Simulation summary

At the r²SCAN level, NaCaHfNbO6 [F-43m] shows a calculated density of 5.539 g/cm^3, a mean nearest-neighbour (NN) spacing of 2.150 Å, a lattice constant a of 8.022 Å and an average nearest-neighbor distance at the 12-coordinate Ca site of 2.836 Å.
According to LDA, orthorhombic molybdenum hemicarbide (+1.5% biaxial strain parallel to (100)) has a D(E) averaged from about 0.4 eV below to about 0.4 eV above EF of 0.569 states/eV per atom.
According to MACE-MPA-0 (machine-learned potential), Co3CuAl4 [P4/mmm] has a lowest q = 0 optical phonon frequency ν_opt (minus sign if imaginary) of 108.5 cm⁻¹.
According to HSE12, TiAu4 [I4/m] (uniaxial strain ∥ [110]: +3%) has a D(E) averaged from about 0.2 eV below to about 0.2 eV above EF of 0.215 states/eV per atom, a strain energy of 3.223 meV per atom and a σ (uniaxial, tension positive) of 1.787 GPa.
At the GW (G₀W₀@r2SCAN) level, La2CdPtO6 [R-3] (-1.2% uniaxial strain along [1-100]) shows a calculated energy band gap of 3.44 eV.
According to r2SCAN+D3(BJ), COSe [R3m] (+4.5% biaxial strain parallel to (10-10)) (remark: doubtful) has a hole effective mass (harmonic mean over directions) of 2.372 m₀.
According to GW (G₀W₀@PBE), ZrPtS4 [P2/m] (+2% biaxial strain parallel to (100)) has a calculated Eg^dir of 1.659 eV.
At the rMS-RPBEl level, BeAs2 [C2/c] (-0.8% biaxial strain parallel to (001)) shows a calculated Eg^dir of 0.641 eV.
According to HSEsol, CmPd3 [Pm-3m] has a net magnetic moment μ of 0.00 μB per atom.
According to PBEsol+DMFT, Co2Cu2Al3 [I4mm] has a largest long-lived d-shell local moment in the paramagnetic state of 0.294 Bohr magnetons, a largest unscreened (instantaneous) d-shell local moment of 1.366 Bohr magnetons and a m*/m_band of 1.501.
At the GGA-PBEsol level, ScTiGeN [P-3m1] (remark: without LO-TO splitting) shows a highest optical phonon frequency at Γ of 566 cm⁻¹.
According to MACE-MPA-0 (machine-learned potential), VWZr2C4 [R-3m] has a formation energy per atom of -0.52 eV per atom.